Within r2SCAN ΔSCF on r2SCAN+rVV10 geometries, a surface Ta atom (bonded to 5 N and H, and to C of the adsorbate; 0.6 Å below the adsorbate-free surface's top heavy atom) beside intact adsorbed GaEt3 on distorted form of the adsorbate-free c-TaN(100) surface (coverage 0.65 per nm²) (remark: its lab check passed, but had no case like this; the thin slab distorts; the surface is metastable, as it has a lower form; the slab is probably too thin, so it may be 0.4 eV off) is found to have a core-level Ta 4f7/2 binding-energy shift (relative to the substrate's own line) of -0.05 eV, an initial-state part of the Ta 4f7/2 shift (relative to the substrate's own line) of -0.18 eV and a final-state (screening) part of the Ta 4f7/2 shift (relative to the substrate's own line) of 0.13 eV.